Calculated properties

compound, case, functional, remark, ¹⁷O C_Q [MHz]
a-InGaZnO4 (cooling rate 270 K/ps), "O atom (bonded to 2 In and 1 Ga at 1.97 to 2.16 Å), no defects, quench #5", HSE06 on r2SCAN geometries, such values missed their lab check; a learned potential made the glass, 3.46